First-principles data

Calculations on hexagonal GdInO3 with HSE06 yield a calculated widest band gap in the vicinity of the Fermi level of 3.430 eV, a calculated energy separation between the highest filled and lowest empty states of 3.430 eV and a maximum site-projected spin moment of 6.843 Bohr magnetons.